DFT results

Formula	Space group	System	measured	Theory	Calculated largest energy gap near the Fermi level [eV]	Calculated gap between the highest occupied and lowest unoccupied levels [eV]
stannite Cu2CdSnSe4	I-42m	Ta substituting for Sn, 1 in 4	undoped Cu2CdSnSe4 (stannite, I-42m): band gap = 0.94 eV (300 K, direct, average or recommended value)	HSE06 hybrid DFT	0.967	0.000